{"formula": "zinc-blende SiGe", "case": "(V_Si–B_Ge) defect complex, chemically ordered alloy", "xc": "DFT-r2SCAN", "remark": "at or just beyond a band edge in HSE06", "transition level above valence band (-2/-3) [eV]": 0.91}
{"formula": "Sr3ZnPtO6(01-12) surface", "sg": "#167", "case": "outermost layer O, subsurface SrZn, from the bulk band edges", "xc": "DFT-HSE06", "ionization energy [eV]": 5.69}
{"formula": "ZnSn3Sb4", "sg": "R3m", "xc": "r2SCAN+rVV10", "nearest neighbours (Zn–Sb) [Å]": 2.58, "nearest neighbours (Sn–Sb) [Å]": 2.81}
{"formula": "MnSnI4", "sg": "C2/m", "xc": "r2SCAN+U+rVV10", "exfoliation energy [meV/Å²]": 12.0, "exfoliation energy [meV/atom]": 65, "exfoliation energy from a better stacking [meV/Å²]": 12.2}
{"formula": "In4As3P", "sg": "Pmm2", "case": "(010) surface, ending in InAs over InAs and InAs, from the bulk band edges", "xc": "DFT-HSE06", "ionization energy [eV]": 5.23}
{"formula": "Ba2Hf3O8", "sg": "#12", "case": "excess electron self-trapped as a small polaron", "xc": "DFT-r2SCAN", "trapping energy [eV]": 0.40, "level below conduction band [eV]": 1.44, "distortion energy [eV]": 1.04, "hopping barrier [eV]": 0.16}
{"formula": "FeB2O4", "sg": "P-1", "case": "(011) surface, ending in B over 2 O, from the bulk band edges", "xc": "r2SCAN+U", "electron affinity [eV]": 2.32}
{"formula": "La4Ti3O12(10-11) surface", "sg": "#148", "case": "outermost layer O, subsurface Ti, from the bulk band edges", "xc": "DFT-r2SCAN", "electron affinity [eV]": 3.13}
{"formula": "ferroelectric orthorhombic HfO2", "case": "(Ti_Hf–Al_Hf) defect complex", "xc": "DFT-HSE06", "remark": "Al_Hf–Ti_Hf(-8) may not be converged; some electrons of Al_Hf–Ti_Hf(-8) may be the host's own", "net spin moment (charge -8) [μB]": 1}
{"formula": "Ag2Al2TeS3", "sg": "#5", "case": "F_Te", "xc": "DFT-HSE06", "transition level above valence band (+1/-1) [eV]": 1.97, "transition level below conduction band (+1/-1) [eV]": 0.63}
{"formula": "TaRhGe", "sg": "#62", "case": "Sr at infinite dilution", "xc": "DFT-r2SCAN", "remark": "it replaces Ta", "heat of solution at saturation [eV]": 2.96, "change of volume [Å³ per solute atom]": 12.2}
{"formula": "RbCu2VS4", "sg": "Ama2", "case": "S vacancy, site 4b at 0.25 0.3 0.51, in the growth that favours it most", "xc": "r2SCAN with HSE06 band edges", "remark": "further charges may be stable", "formation energy with Fermi level at valence band top (charge +1) [eV]": 0.88, "formation energy with Fermi level at valence band top (charge 0) [eV]": 2.05}
{"formula": "SrMg2Sb2", "sg": "#164", "case": "Pr_Sr", "xc": "r2SCAN+rVV10 with HSE06 band edges", "unpaired electrons outside 4f shells (charge +1)": 0.00, "unpaired electrons outside 4f shells (charge 0)": 1}
{"formula": "HfZr3O8", "sg": "#1", "case": "V_Zr^0, Wyckoff position 1a at (0.53, 0.5, 0.06), Zr-rich limit", "xc": "DFT-r2SCAN", "change of net moment [μB]": 0.0}
{"formula": "C15H10CdO6", "sg": "#13", "case": "N_O, Wyckoff position 4g (0.07, 0.16, 0.97)", "xc": "r2SCAN+rVV10 with HSE06 band edges", "transition level above valence band (0/-1) [eV]": 1.74, "transition level below conduction band (0/-1) [eV]": 1.57}
{"formula": "Ca2Al2O5", "sg": "Ima2", "case": "O vacancy, site 8c at 0.01 0.75 0.24", "xc": "r2SCAN with HSE06 band edges", "remark": "further charges may be stable", "zero phonon line (hole capture at charge +1) [eV]": 2.94, "relaxation energy (hole capture at charge +1) [eV]": 1.43, "mean phonon energy (hole capture at charge +1) [meV]": 66, "lower bound on the Huang Rhys factor (hole capture at charge +1)": 21.8, "classical barrier to nonradiative capture (hole capture at charge +1) [eV]": 0.40, "emission peak if radiative (hole capture at charge +1) [eV]": 1.51}
{"formula": "corundum-type Ti2O3", "sg": "R-3c", "case": "(0001) surface, ending in Ti over 3 O", "xc": "DFT-r2SCAN", "surface energy [J/m²]": 1.84}
{"formula": "VPd6Cu", "sg": "#123", "case": "Vac_Cu^0, copper-rich environment", "xc": "DFT-r2SCAN", "formation energy [eV]": 1.37}
{"formula": "BaRh2Si9(001) surface", "sg": "#15", "case": "outermost layer Si, subsurface 2 Si, from the bulk band edges", "xc": "DFT-HSE06", "ionization energy [eV]": 4.47}
{"formula": "Se2O5(10-1) surface", "sg": "#14", "case": "outermost layer half a plane of O, subsurface O, O, SeO, half a plane of O and Se", "xc": "r2SCAN+rVV10", "surface energy [J/m²]": 0.19}
{"formula": "C", "case": "diffusion of C-site B via C vacancies, diamond-cubic, 2- charge state, unpaired electrons: 1", "xc": "RPA+ on r2SCAN's orbitals", "remark": "The program warned of lost_moment; this method missed its lab check", "migration barrier (in all three dimensions) [eV]": 3.53}
{"formula": "L12 Sc3In", "case": "Si at infinite dilution", "xc": "DFT-r2SCAN", "remark": "it replaces In; with a chemical potential of -1.46 eV for the replaced atom", "heat of solution from its element [eV]": -1.38}
{"formula": "monoclinic double perovskite Sr2InNbO6", "case": "In_Sr", "xc": "DD-RSH-CAM", "transition level above valence band (+1/-1) [eV]": 4.29, "transition level below conduction band (+1/-1) [eV]": 2.25}
{"formula": "monoclinic ZrO2", "sg": "P21/c", "case": "N on O's site next to Si on Zr's site", "xc": "DFT-r2SCAN", "remark": "N_O–Si_Zr(+5) can rearrange into a lower defect; N_O–Si_Zr(+5) may not be converged", "binding energy (positive if they attract) (N_O(+5) + Si_Zr(0) → N_O–Si_Zr(+5)) [eV]": 2.33}
{"formula": "vacancy-ordered double perovskite Rb2PdCl6(110) surface", "sg": "#225", "case": "outermost layer 2 Cl, subsurface Rb2PdCl2, from the bulk band edges", "xc": "DFT-HSE06", "ionization energy [eV]": 8.14}
{"formula": "K2Be(SeO4)2·2H2O(110) surface", "sg": "#14", "case": "outermost layer OH (out of O3H3), subsurface H (out of SeH), O (out of O2H), OH (out of O2H), Se (out of SeH), O2H2 (out of O3H3) and 2 O", "xc": "DFT-r2SCAN", "filled surface states above valence top [eV]": 0.67, "tensile surface stress averaged over directions [N/m]": 0.2}
{"formula": "HgZn3Te4(110) surface", "sg": "#31", "case": "outermost layer ZnTe, subsurface Te", "xc": "r2SCAN+rVV10", "tensile surface stress averaged over directions [N/m]": 0.3}
{"formula": "MgB2C2", "sg": "#64", "case": "C_i", "xc": "r2SCAN with HSE06 band edges", "remark": "further charges may be stable", "unpaired electrons (charge 0)": 0.00, "unpaired electrons (charge -1)": 1, "unpaired electrons (charge -2)": 0.00}
{"formula": "Sr4RhTaO8", "sg": "#65", "case": "V_O, Wyckoff 4i, x = 0, y = 0.16, z = 0, growth conditions giving the defect its lowest formation energy", "xc": "r2SCAN with HSE06 band edges", "remark": "further charges may be stable", "formation energy with Fermi level at valence band top (charge +2) [eV]": -0.04, "formation energy with Fermi level at valence band top (charge +1) [eV]": 0.65, "formation energy with Fermi level at valence band top (charge 0) [eV]": 2.10}
{"formula": "alpha-CoC2O4·2H2O(100) surface", "case": "outermost layer H, subsurface O, from the bulk band edges", "xc": "r2SCAN+U+rVV10", "electron affinity [eV]": 2.57}
{"formula": "PrSbTe", "sg": "P4/nmm", "case": "(100) surface, ending in PrSbTe over PrSbTe", "xc": "r2SCAN+rVV10", "outer atoms move out from slab middle (Pr) [Å]": -0.28, "outer atoms move out from slab middle (Sb) [Å]": 0.02, "outer atoms move out from slab middle (Te) [Å]": 0.25}
{"formula": "Y5Al(100) surface", "sg": "#123", "case": "outermost layer half a plane of Y, subsurface Y2Al", "xc": "DFT-r2SCAN", "moment within spheres of topmost atoms (Y) [μB]": 0.20}